Simulation summary

* Mg4TeSe3 (Pm-3m): PET-OMat-S (machine-learned potential) heat of formation -1.09 eV atom⁻¹
* KCdYF$_6$ (P312): HSE06 (remark: without LO-TO splitting) highest phonon wavenumber at q = 0 (without LO–TO splitting) 448 cm^-1